Within r²SCAN+U+rVV10 shifted to the HSE06 gap, Cs2LiMoCl6 (R-3m, No. 166) is found to have a direct absorption onset at α = 1 μm⁻¹ of 3.83 eV, a computed excess of the optical onset over the energy gap of 0.21 eV, a direct absorption onset at α = 10 μm⁻¹ of 5.00 eV, a direct absorption coefficient at 589 nm of 0.00 per μm and an ideal solar cell efficiency for a 0.5 μm thick absorber with direct absorption only of 0.2 %.
La4Pd2O (I4/mmm, No. 139) was studied in DFT (r2SCAN), where its DOS at the Fermi level equals 0.82 per eV per atom.
rhombohedral Fe-Cl boracite was studied in r²SCAN+U, where its ΔE_hull equals 0.0 meV atom⁻¹ and its crystal density equals 3.56 g cm⁻³. In the lab, it shows a density of 3.576 g/cm³ (trigonal boracite, 298 K, from X-ray cell, X-ray diffraction).
Within r²SCAN + spin-orbit coupling, PbIn2F4 (I4/mmm, No. 139) is found to have a spin splitting ΔE_VB of 0.00 meV, a VB spin-splitting coefficient α of 0.00 eV Å, an energy separation of the spin-split conduction bands of 0.00 meV and a coefficient α of the linear-in-k spin splitting in the conduction band of 0.00 eV Å.
Au3Al (Immm, No. 71) was studied in DFT (r2SCAN), where its shear modulus equals 27.8 GPa, its Young's modulus E equals 78.0 GPa, its Poisson's ratio (μ) equals 0.40, its crystal density equals 15.2 g cm⁻³, its bulk modulus equals 131 GPa and its elastic anisotropy index Aᵁ equals 2.8.
Within DFT (r2SCAN), Sr2MgPd4Al3 (P-4m2, No. 115) is found to have an ε_2^inter(3 eV) of 4.2 and an ε_2^inter(5 eV) of 4.0.
X1-gadolinium orthosilicate was studied in DFT (r2SCAN), where its bulk modulus B_0 equals 137 GPa.
Within DFT (r2SCAN), SrWON2 (Pca21, No. 29) is found to have a nearest-neighbour W–N distance of 1.79 angstrom, a nearest-neighbour W–O distance of 1.98 angstrom and a nearest-neighbour Sr–O distance of 2.52 angstrom.
Within hybrid DFT (HSE06), Ba2Zn2GeSi (P4mm, No. 99) is found to have a computed electronic band gap of 0.00 eV.
Sr2MgCu4Si3 (P-4m2, No. 115) was studied in DFT (r2SCAN), where its hyperbolic bandwidth equals 0.00 eV and its mean imaginary dielectric constant ε₂ due to interband transitions at wavelengths of 800 to 2500 nm equals 26.
Within DFT (r2SCAN), CoNi2 (I41/amd, No. 141) is found to have an ε_2^inter(0.5 eV) of 82, an ε_2^inter(0.75 eV) of 52, an ε_2^inter(1 eV) of 37, an ε_2^inter(1.25 eV) of 30, an ε_2^inter(1.5 eV) of 27 and an ε_2^inter(2 eV) of 23.
Within r²SCAN+rVV10, SiCl3F (Pnma) is found to have a ΔE_hull of 17 meV atom⁻¹, a cohesive energy E_c of 3.89 eV/atom and a crystal density of 1.95 g cm⁻³.